Simulation summary

Q: What does DFT (r2SCAN) give for Ag2B [No. 58]?
A: The density of electronic states g(E) within roughly 0.2 eV on either side of the Fermi level is 0.397 states/eV per atom, the free-carrier plasma energy averaged over all directions is 6.547 eV and the bulk resistivity × MFP, directional mean is 9.997 10⁻¹⁶ Ω m².

Q: What does DFT-LDA give for Sr2Ir2GaSn [No. 99]?
A: The density of electronic states g(E) within roughly 0.2 eV on either side of the Fermi level is 0.552 states/eV per atom.

Q: What does DFT (PBEsol) give for TiCoPtGa [No. 119] (at 4 GPa)?
A: The density of electronic states g(E) within roughly 0.2 eV on either side of the Fermi level is 0.435 states/eV per atom and the average vF is 2.214 10⁵ m/s.

Q: What does rVV10 give for Zr4InGeN2 [No. 187]?
A: The density of electronic states g(E) within roughly 0.2 eV on either side of the Fermi level is 0.460 states/eV per atom.

Task: estimate the DFT (PBEsol) result for NbV2C2 [No. 166].
Answer: density of electronic states g(E) within roughly 0.2 eV on either side of the Fermi level 0.523 states/eV per atom

Q: What does LAK give for CuAgIn4 [No. 123]?
A: The density of electronic states g(E) within roughly 0.2 eV on either side of the Fermi level is 0.327 states/eV per atom.

Q: What does HISS give for Rh2PdAl [No. 123]?
A: The density of electronic states g(E) within roughly 0.2 eV on either side of the Fermi level is 0.447 states/eV per atom and the average vF is 6.360 10⁵ m/s.

Q: What does PBEsol+SOC give for PtRh [No. 166]?
A: The density of electronic states g(E) within roughly 0.2 eV on either side of the Fermi level is 1.562 states/eV per atom and the average vF is 4.069 10⁵ m/s.